First-principles data

Task: estimate the DFT (PBEsol) result for Ba2ZrTiO6 (Fm-3m, No. 225) (remark: doubtful: two programs disagree under PBEsol).
Answer: static dielectric constant 104.7